Calculations on Al3 Bi4 Ga1 O12 [P1̄, triclinic] with SevenNet-0 (machine-learned potential) yield a lowest optical phonon frequency at Γ (imaginary shown as negative) of 17.01 1/cm.
With DFT-PBEsol, we obtain for Hf2 N4 W1 Zr1 [Pmm2, orthorhombic] a lowest optical phonon frequency at Γ (imaginary shown as negative) of 106.9 1/cm, a λep of 0.448 and a mean free path of electrons at 300 K of 4.894 nm.
With rev-vdW-DF2, we obtain for Se4 Te2 Zr3 [P3̄m1, trigonal] (on the lattice of Sn3Se4Te2) (remark: doubtful: it relaxed to a cell whose proportions differ from the given one's by over 8%) a lowest optical phonon frequency at Γ (imaginary shown as negative) of 22.96 1/cm.
Calculations on B1 Pd2 [P6₃/mmc, hexagonal] with PET-OMat-S (machine-learned potential) yield a lowest optical phonon frequency at Γ (imaginary shown as negative) of 37.25 1/cm.
With DFT (r2SCAN), we obtain for V6Mo [R-3] (+3% biaxial strain in the (0001) plane, other dimensions held) a lowest optical phonon frequency at Γ (imaginary shown as negative) of 138.4 1/cm.
Calculations on Ca1 Mn2 P2 [P3̄m1, trigonal] (+0.75% uniaxial strain along [0001]) with SevenNet-l3i5 (machine-learned potential) yield a lowest optical phonon frequency at Γ (imaginary shown as negative) of 135.7 1/cm.
With optB88-vdW, we obtain for O4 Sn1 Zr1 [Cmmm, orthorhombic] (at 2 GPa) a lowest optical phonon frequency at Γ (imaginary shown as negative) of 105.8 1/cm.
Calculations on Pd7 Zn1 [I4/mmm, tetragonal] with GFN1-xTB (tight binding) yield a lowest optical phonon frequency at Γ (imaginary shown as negative) of 54.67 1/cm.
Calculations on Pd1 Se2 [P3̄m1, trigonal] (on the lattice of PdTe2) with vdW-DF2 yield a lowest optical phonon frequency at Γ (imaginary shown as negative) of 93.76 1/cm.
With DFT-PBEsol, we obtain for Ga2Al5As5Bi2 [R3m] a lowest optical phonon frequency at Γ (imaginary shown as negative) of 23.55 1/cm.
With DFT (r2SCAN), we obtain for Co1 Ir1 Rh1 W1 [I4̄m2, tetragonal] a lowest optical phonon frequency at Γ (imaginary shown as negative) of 131.4 1/cm.
Calculations on Al2 In1 N3 [P3̄m1, trigonal] with DFT (r2SCAN) yield a lowest optical phonon frequency at Γ (imaginary shown as negative) of 160.3 1/cm, a lattice thermal conductivity (κxx + κyy + κzz)/3 at 300 K of 15.25 W/m-K, an in-plane (⊥ c) lattice thermal conductivity at 300 K of 16.00 W/m-K, a c-axis phonon thermal conductivity κph at T = 300 K of 13.75 W/m-K and an average κL at 300 K (isotopically pure) of 15.27 W/m-K.
With DFT-PBEsol, we obtain for CsGeSbI6 [P312] a lowest optical phonon frequency at Γ (imaginary shown as negative) of 16.84 1/cm.
Calculations on Ag1 Ba1 Si6 [P4/mmm, tetragonal] with DFT-PBEsol yield a lowest optical phonon frequency at Γ (imaginary shown as negative) of 54.85 1/cm.
Calculations on Cs1 H2 Na1 [R3m, rhombohedral] with hybrid DFT (HSE06) yield a lowest optical phonon frequency at Γ (imaginary shown as negative) of 32.36 1/cm.
Calculations on ε-Au₃In (+1.5% biaxial strain in the (001) plane, other dimensions held) with DFT-PBEsol yield a lowest optical phonon frequency at Γ (imaginary shown as negative) of 42.97 1/cm.
With PET-MAD-S 1.6+D3(BJ) (machine-learned potential), we obtain for YHBr2 [P63/mmc] (+2.4% biaxial strain in the (0001) plane, other dimensions held) a lowest optical phonon frequency at Γ (imaginary shown as negative) of 17.86 1/cm.
With GFN1-xTB (tight binding), we obtain for TaPt8 [I4/mmm] a lowest optical phonon frequency at Γ (imaginary shown as negative) of 69.46 1/cm.
Calculations on As4 Ca3 Cd2 Cu2 [P3̄m1, trigonal] (-0.75% biaxial strain in the (11-20) plane) with DFT (r2SCAN) yield a lowest optical phonon frequency at Γ (imaginary shown as negative) of 49.56 1/cm.
With DFT-PBEsol, we obtain for F6 Mo1 Na1 Tl2 [Fm3̄m, cubic] (+1% biaxial strain in the (111) plane) a lowest optical phonon frequency at Γ (imaginary shown as negative) of -42.86 1/cm.
Calculations on Ge2 La1 Nb1 O8 [I4̄, tetragonal] with PET-MAD-S 1.6+D3(BJ) (machine-learned potential) yield a lowest optical phonon frequency at Γ (imaginary shown as negative) of 56.40 1/cm, a lattice thermal conductivity (κxx + κyy + κzz)/3 at 300 K of 2.101 W/m-K, an in-plane (⊥ c) lattice thermal conductivity at 300 K of 2.443 W/m-K, a c-axis phonon thermal conductivity κph at T = 300 K of 1.417 W/m-K and an average κL at 300 K (isotopically pure) of 2.104 W/m-K.
With hybrid DFT (HSE06), we obtain for Sn1 Ta1 V2 [Cmcm, orthorhombic] (-1.5% biaxial strain in the (001) plane) a lowest optical phonon frequency at Γ (imaginary shown as negative) of 76.31 1/cm.
With DFT (r2SCAN), we obtain for Cs1 Ga1 S2 [C2, monoclinic] (on the lattice of CsGaSe2) a lowest optical phonon frequency at Γ (imaginary shown as negative) of 21.18 1/cm, a mean clamped-ion dielectric constant of 3.041 and a static refractive index n(0) averaged over directions of 1.744.
Calculations on Au3 Ba2 Ga1 [Pmm2, orthorhombic] with DFT (r2SCAN) yield a lowest optical phonon frequency at Γ (imaginary shown as negative) of 47.44 1/cm.